DFT results

Compound & Symmetry & Case & Method & Remark & Result \\
\hline
Ti2TaSi6 (0 0 1) & C222, #21 & film thickness 13.1 Å & HSE06 & - & calculated electronic band gap 0.00 eV \\
Mg3HfTi2N6 & C2/m, #12 & - & LDA & doubtful: it includes the strain energy of another functional's geometry & E_f -1.73 eV atom⁻¹ \\